Simulation summary

Ba₂AgAuAs₂ [#187] was studied in PET-OMat-S (machine-learned potential), where its shear modulus (Hill average) equals 28.17 GPa, its Young's modulus (Hill average) equals 70.83 GPa, its elastic constant C11 equals 105.3 GPa, its elastic constant C12 equals 36.69 GPa, its elastic constant C13 equals 25.96 GPa and its elastic constant C33 equals 65.14 GPa.
The (11-20) face of ordered Ta₀.₅Nb₁.₅CN [#187] (7.5 Å thick) was studied in optB88-vdW, where its density of states within about 0.2 eV of the Fermi level equals 0.663 states/eV per atom.
The (001) face of Au₅Zn₂ [#15] (11.0 Å thick) was studied in r2SCAN+D3(BJ)-ATM (remark: doubtful: it includes the strain energy of another functional's geometry), where its surface energy equals 1.11 J/m².
Within GGA-PBEsol, BeZnSn₂As₄ [#82] is found to have a hole mass (harmonic mean over directions) of 0.079 m_e, a shear modulus (Hill average) of 37.34 GPa, a Young's modulus (Hill average) of 93.82 GPa, an elastic constant C11 of 97.06 GPa and an elastic constant C12 of 48.20 GPa.
Within MS0, Sr₂Zn₃Ga₅ [#115] (remark: doubtful) is found to have a density of states within about 0.4 eV of the Fermi level of 0.307 states/eV per atom.
Within MACE-MPA-0 (machine-learned potential), neutral molybdenum on the nitrogen site (Mo(N)) (next to 2 Hf and 3 Mo) in HfMoN₂ [#187] (vs. pure elements, 32 atoms/cell) is found to have a defect formation energy of 3.54 eV.
Within GGA-PBEsol, the (110) face of V₄W₃Mn [#123] (8.5 Å thick) is found to have a surface energy of 3.17 J/m².
A (001) slab of Ta₂W (approx. thickness 10 Å, Ti instead of the outermost Ta) was studied in GGA-PBEsol, where its computed band gap equals 0.00 eV.